Calculated properties

## gas-phase dissociative electron attachment e⁻ + SbCl2(SMe) → SbCl(SMe)⁻ + Cl
ωB97M-V//ωB97X-D3(BJ) results
remark: not checked against measurements
thermochemical threshold energy at 0 K: 1.51 eV

## gas-phase dissociative electron attachment e⁻ + CH2=CHCN → C2H3 + CN⁻, parent molecule: acrylonitrile
PBE0-D3(BJ)//ωB97X-D3(BJ) results
remark: not checked against measurements
thermochemical threshold energy at 0 K: 1.90 eV

## the gas-phase ion-pair formation e⁻ + CH2OH → HCHO⁺ + H⁻ + e⁻, parent molecule: hydroxymethyl radical
B2GP-PLYP-D3(BJ)//ωB97X-D3(BJ) results
remark: not checked against measurements
thermochemical threshold energy at 0 K: 11.53 eV

## gas-phase ion-pair formation e⁻ + SiMe3(NCO) → SiMe3⁺ + NCO⁻ + e⁻
r2SCAN-D4//ωB97X-D3(BJ) results
remark: not checked against measurements
thermochemical threshold energy at 0 K: 8.09 eV

## gas-phase dissociative electron attachment e⁻ + MnMe(CO)2 → MnMe(CO)⁻ + CO
B2GP-PLYP-D3(BJ)//ωB97X-D3(BJ) results
remark: not checked against measurements; spin-contaminated
thermochemical threshold energy at 0 K: 0.01 eV

## dissociative ionization of gas-phase AlBr3(C2H4) by electron impact to give AlBr2(C2H4)⁺ + Br + 2e⁻
B2GP-PLYP-D3(BJ)//ωB97X-D3(BJ) results
remark: not checked against measurements
thermochemical threshold energy at 0 K: 10.69 eV

## reaction RuF5(g) + e⁻ → RuF4⁻(g) + F(g)
ωB97M-V//ωB97X-D3(BJ) results
remark: not checked against measurements
thermochemical threshold energy at 0 K: -2.09 eV

## gas-phase dissociative ionization e⁻ + SiHMeCl2 → SiMeCl2 + H⁺ + 2 e⁻
B2GP-PLYP-D3(BJ)//ωB97X-D3(BJ) results
remark: not checked against measurements
thermochemical threshold energy at 0 K: 17.41 eV

## F⁻ production by DEA to gas-phase CFClI2 with CClI2 as the neutral fragment
PBE0-D3(BJ)//ωB97X-D3(BJ) results
remark: not checked against measurements
thermochemical threshold energy at 0 K: 0.94 eV

## VCl + Cl⁺ + 2e⁻ channel in the electron ionization of gas-phase VCl2
PBE0-D3(BJ)//ωB97X-D3(BJ) results
remark: not checked against measurements
thermochemical threshold energy at 0 K: 17.68 eV

## gas-phase dissociative ionization e⁻ + Pd(acac) → Pd + acac⁺ (rearranged) + 2 e⁻, acac: acetylacetonato
ωB97M-V//ωB97X-D3(BJ) results
remark: not checked against measurements
thermochemical threshold energy at 0 K: 10.67 eV

## gas-phase dissociative ionization e⁻ + AlMe(AsH3) → Al(AsH3)⁺ + CH3 + 2 e⁻
CCSD(T)//ωB97X-D3(BJ) results
remark: not checked against measurements
thermochemical threshold energy at 0 K: 8.34 eV

## the gas-phase dissociative ionization e⁻ + BeI → Be⁺ + I + 2 e⁻
B2GP-PLYP-D3(BJ)//ωB97X-D3(BJ) results
remark: not checked against measurements
thermochemical threshold energy at 0 K: 11.35 eV

## reaction CH3CHF(g) + e⁻ → CH3CF⁻(g) + H(g), parent molecule: 1-fluoroethyl radical
r2SCAN-D4//ωB97X-D3(BJ) results
remark: not checked against measurements
thermochemical threshold energy at 0 K: 3.49 eV

## gas-phase dissociative ionization e⁻ + 4-ClC6H4NH2 → C6H6N⁺ (SMILES Nc1cc[c]cc1) + Cl + 2 e⁻, parent molecule: 4-chloroaniline
r2SCAN-D4//ωB97X-D3(BJ) results
thermochemical threshold energy at 0 K: 11.53 eV

## CrO + O⁺ + 2e⁻ channel in the electron ionization of gas-phase CrO2
CCSD(T)//ωB97X-D3(BJ) results
remark: not checked against measurements; some of this molecule's thresholds have a large triples correction
thermochemical threshold energy at 0 K: 19.08 eV

## the gas-phase ion-pair formation e⁻ + ZnEt(NMe2) → Zn(NMe2)⁻ + C2H5⁺ + e⁻
CCSD(T)//ωB97X-D3(BJ) results
remark: not checked against measurements
thermochemical threshold energy at 0 K: 9.78 eV

## reaction Mo(O)H2(g) + e⁻ → MoH2⁺(g, rearranged) + O⁻(g) + e⁻
PBE0-D3(BJ)//ωB97X-D3(BJ) results
remark: not checked against measurements
thermochemical threshold energy at 0 K: 11.91 eV

## the gas-phase dissociative ionization e⁻ + GaCpMe → GaCp⁺ + CH3 + 2 e⁻
CCSD(T)//ωB97X-D3(BJ) results
remark: not checked against measurements
thermochemical threshold energy at 0 K: 8.50 eV

## HfCl2Br + Cl⁺ + 2e⁻ channel in the electron ionization of gas-phase HfCl3Br
B2GP-PLYP-D3(BJ)//ωB97X-D3(BJ) results
remark: not checked against measurements
thermochemical threshold energy at 0 K: 18.14 eV

## the gas-phase dissociative electron attachment e⁻ + BH(NH2) → B(NH2) + H⁻
CCSD(T)//ωB97X-D3(BJ) results
remark: not checked against measurements
thermochemical threshold energy at 0 K: 2.16 eV

## dissociative ionization of gas-phase RuBr(CO)2 by electron impact to give Ru(CO)2⁺ + Br + 2e⁻
CCSD(T)//ωB97X-D3(BJ) results
remark: not checked against measurements
thermochemical threshold energy at 0 K: 10.94 eV

## the gas-phase dissociative electron attachment e⁻ + NbOF2 → NbF2⁻ + O
B2GP-PLYP-D3(BJ)//ωB97X-D3(BJ) results
remark: not checked against measurements
thermochemical threshold energy at 0 K: 6.38 eV

## ionizing electron–CoCl2(OH) collision in the gas phase that yields the CoCl2 cation, a neutral OH fragment and 2 free electrons
r2SCAN-D4//ωB97X-D3(BJ) results
remark: not checked against measurements
thermochemical threshold energy at 0 K: 12.47 eV